Simulation summary

compound, symmetry, method, remark, net spin moment [μB/atom]
Ge, P2/m, r²SCAN+rVV10, -, 0.0
type-VII clathrate SrB3C3, -, r²SCAN, -, 0.0
Ba2HfS5, P2, r²SCAN, -, 0.0
BaCa4O5, R-3m, r²SCAN, -, 0.0
Hf3GeO8, P-1, r²SCAN, -, 0.0
WMo2Al8, C2/m, r²SCAN, -, 0.0
NiP, P63/mmc, r²SCAN, -, 0.0
W12Po2Se11S11, Cm, r²SCAN+D4, -, 0.0
WClF3, Immm, r²SCAN, -, 0.0
Cs2TeO4, Pnma, r²SCAN+rVV10, -, 0.0
SnV2Br6, P2/m, r²SCAN, -, 0.0
Sr3Ca4Cd4Sb4Te5, R-3m, r²SCAN+rVV10, -, 0.0
Co5Rh16Ge7, P4/mmm, r²SCAN, -, 0.5
CaAgMo2O8, C2, r²SCAN+U, -, 0.0
Ti8W3N12, C2/m, r²SCAN, -, 0.0
AgAsO3, Fd-3m, r²SCAN, -, 0.0
Ca2(C2)(CN2), C2/m, GGA-PBEsol, -, 0.0
Gd8Cr7O24, P-1, r²SCAN, the magnetic order is undecided, 0.7
LiCu15InB15S32, P-4, B3LYP, -, 0.0
Nb2WRe5N12, Amm2, GGA-PBEsol, -, 0.0
Y23CuAl8O48, P1, r²SCAN, -, 0.0
Fe2Co2NiAl5, P4/mmm, r²SCAN, -, 0.0
Ti4Nb3Pt5B15, P3m1, r²SCAN, -, 0.0
NbMoNi3Si, P63mc, r²SCAN, -, 0.4
CsLiGa2Te2Se2, P2, r²SCAN+rVV10, -, 0.0
Li2Ca11Mg21Ge2O36, P3m1, PBE0, -, 0.0
KFe12Sn3Sb3, P-62m, r²SCAN, -, 1.6
Ba2AlHF6, Pnma, r²SCAN+rVV10, -, 0.0
ZnGaIr4Te4, P-3m1, r²SCAN, -, 0.0
CsTi3O6, C2/m, r²SCAN, the magnetic order is undecided, 0.1
Pt4SiAs5Se2, P21, r²SCAN, -, 0.0
SiC, Pbca, HSE, -, 0.0